BaSnMoO6 (Pna21, no. 33) by DFT-r2SCAN -> magnetic moment per atom 0.00 μ_B/atom
LaAgRuO4 (P4/mmm) by DFT-r2SCAN -> magnetic moment per atom 0.00 μ_B/atom
LiCrO2 (P-3m1, no. 164) by r2SCAN+U -> magnetic moment per atom 0.00 μ_B/atom
MnPt2 (P4/mmm, no. 123) by DFT-r2SCAN -> magnetic moment per atom 0.00 μ_B/atom
NaBaV2O5 (P4/mmm, no. 123) by DFT-r2SCAN -> magnetic moment per atom 0.00 μ_B/atom
GaAlAsP (R3m, no. 160) by DFT-r2SCAN -> magnetic moment per atom 0.00 μ_B/atom
MnNb7Se14 (P-6, no. 174) by r2SCAN+rVV10 -> magnetic moment per atom 0.00 μ_B/atom
Li5NiN2 (P6/mmm, no. 191) by DFT-r2SCAN -> magnetic moment per atom 0.12 μ_B/atom
Cr5B4 (P-4m2, no. 115) by DFT-r2SCAN (remark: the magnetic order is undecided) -> magnetic moment per atom 0.00 μ_B/atom
MgCdSe2 (I-42d, no. 122) by DFT-HSE06 -> magnetic moment per atom 0.00 μ_B/atom
CaMg15Si8 (Pm, no. 6) by DFT-r2SCAN -> magnetic moment per atom 0.00 μ_B/atom
Pt9Si (C2/m, no. 12) by DFT-r2SCAN -> magnetic moment per atom 0.00 μ_B/atom
Cu4ZnO3 (Pmmm, no. 47) by DFT-r2SCAN -> magnetic moment per atom 0.00 μ_B/atom
IrSb2O5 (Cc, no. 9) by r2SCAN+rVV10 -> magnetic moment per atom 0.00 μ_B/atom
Mo3N4 (C2/m, no. 12) by r2SCAN+rVV10 -> magnetic moment per atom 0.00 μ_B/atom
Ag2VCO2F6 (P-1, no. 2) by r2SCANh (remark: the magnetic order is undecided) -> magnetic moment per atom 0.00 μ_B/atom